Computed values

Within GGA-PBE, Mg2 Pd1 Pt1 [C2/m] is found to have a mean distance d_avg of the 12 nearest atoms from the Mg site of 2.877 angstrom.